According to RPBE, the (210) surface plane of γ′-Ni4N has a surface energy per unit area of 1.47 J/m².
According to DFT-r2SCAN, the (101) surface plane of UHf23CO23N16 [No. 6] has a surface energy per unit area of 1.33 J/m².
According to DFT-r2SCAN, the (10-13) surface plane of AgZnAl [No. 164] has a surface energy per unit area of 0.83 J/m².
At the DFT-r2SCAN level, the (100) surface plane of Gd3TiO5N [No. 36] shows a surface energy per unit area of 1.32 J/m².
According to DFT-r2SCAN, the (100) surface plane of TaTc24Sn4 [No. 217] has a surface energy per unit area of 2.12 J/m².
At the DFT-r2SCAN level, the (20-1) surface of PtRhO4 [P2/m] shows a surface energy per unit area of 1.59 J/m².
According to DFT-r2SCAN, the (112) surface plane of Th2TaVN6 [No. 14] has a surface energy per unit area of 1.31 J/m².
According to DFT-r2SCAN, the (310) surface plane of Pt7Sn3 [No. 12] (remark: perhaps lowered by a distortion) has a surface energy per unit area of 1.18 J/m².
At the DFT-r2SCAN level, the (21-34) surface plane of Sc3GaO6 [No. 148] shows a surface energy per unit area of 1.44 J/m².
At the DFT-r2SCAN level, the (323) surface plane of Hf6MnOs5 [No. 71] (treated as non-magnetic) shows a surface energy per unit area of 3.12 J/m².
At the DFT-r2SCAN level, the (10-1) surface of La2ZnP4 [P21] shows a surface energy per unit area of 0.74 J/m².
At the DFT-r2SCAN level, the (010) surface plane of CaZnGeO4 [No. 62] shows a surface energy per unit area of 1.11 J/m².
At the DFT-PBEsol level, the (20-21) surface plane of Sc3Ni7B2 [No. 194] (treated as non-magnetic) shows a surface energy per unit area of 2.34 J/m².
At the DFT-PBEsol level, the (02-21) surface of Nb7C6 [R-3] shows a surface energy per unit area of 2.66 J/m².
At the DFT-r2SCAN level, the (21-34) surface of Nb2O3 [R-3] shows a surface energy per unit area of 1.33 J/m².
At the r2SCAN+U level, the (100) surface plane of RhVO4 [No. 109] shows a surface energy per unit area of 0.67 J/m².
At the DFT-PBEsol level, the (111) surface plane of Rh2TiSn [No. 139] shows a surface energy per unit area of 1.94 J/m².
At the r2SCAN+U level, the (10-17) surface plane of Mn2CrSbO6 [No. 155] shows a surface energy per unit area of 1.09 J/m².
At the r2SCAN+rVV10 level, the (001) surface of HgVO3 [P-1] shows a surface energy per unit area of 0.95 J/m².
At the DFT-r2SCAN level, the (102) surface plane of Ni6SnSb [No. 123] (treated as non-magnetic) shows a surface energy per unit area of 1.48 J/m².
At the DFT-r2SCAN level, the (100) surface plane of Ba2Ir3O10 [No. 12] shows a surface energy per unit area of 0.87 J/m².
According to DFT-r2SCAN, the (110) surface plane of CaAg3F6 [No. 65] (remark: may be polar) has a surface energy per unit area of 0.41 J/m².
At the DFT-r2SCAN level, the (001) surface plane of ordered Ba2.5Sr0.5MgSi2O8 [No. 5] shows a surface energy per unit area of 0.84 J/m².
According to DFT-r2SCAN, the (111) surface plane of In4GeS4 [No. 205] has a surface energy per unit area of 0.56 J/m².